Computed values

LDA gives NbAu7 [Im-3m, #229] (remark: doubtful: the cell and its end members may not have kept one structure) an enthalpy of mixing ΔH_mix with respect to pure Im-3m niobium and Im-3m gold of 151.1 meV per atom.